DFT results

DFT-HSE06 predicts that substitutional Rh in cubic carbon (Fd-3m) (lowest-energy structure taken separately for each charge) has a P_min (q = 0), lowest principal value of the elastic dipole tensor P_ij (P > 0 for expansion) of 30.9 eV, an intermediate principal elastic dipole component, charge 0 (sign convention: positive = expansive) of 30.9 eV and a largest principal value of the elastic dipole tensor in charge state 0 (positive for lattice expansion) of 43.5 eV.
RPBE gives substitutional In on the Ti site in C54 titanium disilicide (remark: not checked against measurements) a lowest eigenvalue of the elastic dipole tensor (positive for lattice expansion) of 5.8 eV, an intermediate eigenvalue of the elastic dipole tensor (positive for lattice expansion) of 10.2 eV and a P_1 (elastic dipole principal values ordered P_1 ≥ P_2 ≥ P_3, positive for dilatation of the crystal) of 13.1 eV.
DD-r2SCAN predicts that an interstitial Cl atom in diamond cubic silicon (Fd-3m) (lowest-energy structure taken separately for each charge) has a P_min (q = +1, E_F at VBM), lowest principal value of the elastic dipole tensor P_ij (P > 0 for expansion) of 5.1 eV, an elastic dipole tensor, middle principal component, q = +1, E_F at VBM, positive if the defect expands the lattice of 6.4 eV and a P_1 in the +1 charge state for E_F = E_v (elastic dipole principal values ordered P_1 ≥ P_2 ≥ P_3, positive for dilatation of the crystal) of 27.2 eV.
RPBE gives substitutional W adjacent to a vacancy in fcc copper (lowest-energy structure on the migration pathway) (remark: a rival form or path lies close; the same calculation in PBEsol missed its lab check) a lowest eigenvalue of the elastic dipole tensor (positive for lattice expansion) of 0.6 eV, an intermediate eigenvalue of the elastic dipole tensor (positive for lattice expansion) of 0.6 eV and a P_1 (elastic dipole principal values ordered P_1 ≥ P_2 ≥ P_3, positive for dilatation of the crystal) of 1.0 eV.
DD-r2SCAN predicts that substitutional Co on the Zn site in wurtzite zinc oxide (P6_3mc) (lowest-energy structure taken separately for each charge) (remark: not checked against measurements) has a P_min (q = 0), lowest principal value of the elastic dipole tensor P_ij (P > 0 for expansion) of 0.3 eV, an intermediate principal elastic dipole component, charge 0 (sign convention: positive = expansive) of 0.5 eV and a largest principal value of the elastic dipole tensor in charge state 0 (positive for lattice expansion) of 0.5 eV.
DFT-HSE06 predicts that substitutional P on the Hf site in baddeleyite-type hafnium oxide (lowest-energy structure taken separately for each charge) (remark: not checked against measurements) has a P_min (q = +1, E_F at VBM), lowest principal value of the elastic dipole tensor P_ij (P > 0 for expansion) of -12.1 eV, an elastic dipole tensor, middle principal component, q = +1, E_F at VBM, positive if the defect expands the lattice of 7.7 eV and a P_1 in the +1 charge state for E_F = E_v (elastic dipole principal values ordered P_1 ≥ P_2 ≥ P_3, positive for dilatation of the crystal) of 13.4 eV.
DD-r2SCAN gives B on Ge's site next to a vacancy of Si in zinc-blende SiGe (F-43m) (an ordered alloy, in its lowest form at each charge) (remark: the spin is unsure; not checked against measurements) a P_min (q = -1, E_F at VBM), lowest principal value of the elastic dipole tensor P_ij (P > 0 for expansion) of -14.6 eV, an elastic dipole tensor, middle principal component, q = -1, E_F at VBM, positive if the defect expands the lattice of -14.6 eV and a P_1 in the -1 charge state for E_F = E_v (elastic dipole principal values ordered P_1 ≥ P_2 ≥ P_3, positive for dilatation of the crystal) of -7.4 eV.
DFT-HSE06 predicts that substitutional Si on the Ga site adjacent to an interstitial F atom in hexagonal gallium nitride (lowest-energy structure taken separately for each charge) (remark: not checked against measurements) has a P_min (q = 0), lowest principal value of the elastic dipole tensor P_ij (P > 0 for expansion) of 1.4 eV, an intermediate principal elastic dipole component, charge 0 (sign convention: positive = expansive) of 3.0 eV and a largest principal value of the elastic dipole tensor in charge state 0 (positive for lattice expansion) of 3.4 eV.